Computed values

cyclo[C(CH2CH3)(O)CHCHCHCH]* on Ru(10-15) | rev-vdW-DF2 | shortest O–Ru bond length between adsorbate and surface: 2.08 Å | shortest C–Ru bond length between adsorbate and surface: 2.14 Å | length of the longest C-C bond within the adsorbed species: 1.53 Å | internal C-O bond length of the adsorbate: 1.51 Å